Simulation summary

* rocksalt zirconium(IV) carbide (Fm-3m, #225), (110) plane strained biaxially by +3%, remaining dimensions unchanged: DFT (r2SCAN) (remark: without LO-TO splitting) top zone-centre optical mode 375 1/cm [experiment: unstrained ZrC (Fm-3m): zone-centre TO phonon 13 THz, or 434 cm⁻¹ (zone-centre optical mode, TO and LO not distinguished)]